Computed values

With harmonic transition-state theory on rev-vdW-DF2, we obtain for adsorbed HCHO → adsorbed HCO + adsorbed H on Ru(0001) bearing 1.9 adsorbed chd per nm² (1.59 nm² cell, chd: 1,3-cyclohexadiene) (remark: this method missed its lab check on clean surfaces' barriers; any barrier to entering the layer is left out) a log10 of the reaction probability per collision from the gas (300 °C, if the layer doesn't block it) of 0.0.

Calculations on the acac-release step SiH₃OC(CH₃)(CHC(CH₃)(O))* ⟶ acac* + SiH₃* at the Ir(100) surface (acac: acetylacetonate) with harmonic transition-state theory on rev-vdW-DF2 (remark: this method missed its lab check on barriers; the path may rise further; it probably has a faster way to split; only an estimate, as no saddle converged; a reactant or product has no intact minimum; further bonds break past the saddle) yield a log10 of the reaction probability per collision from the gas (300 °C) of 0.0.

Calculations on CH₃CH₂OH* → CH₃CH₂O* + H* on Mo(110) precovered with 3.6 PF₃/nm² (supercell area of 1.12 nm²) with harmonic transition-state theory on rev-vdW-DF2 (remark: this method missed its lab check on clean surfaces' barriers; any barrier to entering the layer is left out) yield a log10 of the reaction probability per collision from the gas (300 °C, if the layer doesn't block it) of 0.0.

Calculations on the reaction HCOOH* → HCOO* + H* on Rh(211) precovered with 2.8 CH2CHCH2 per nm² (1.07 nm² cell) with harmonic transition-state theory on rev-vdW-DF2 (remark: this method missed its lab check on clean surfaces' barriers; any barrier to entering the layer is left out) yield a log10 of the reaction probability per collision from the gas (300 °C, if the layer doesn't block it) of -0.1.